Computed values

When CuMoF₆ [R3̄, no. 148] is calculated with PBEsol, the calculated Eg is 0.00 eV.
When La2Rh4NiPdB2 [I4/mmm] (+1.5% uniaxial strain along [001]) is calculated with r2SCAN+rVV10+SOC, the V/N is 15.2 Å3/atom.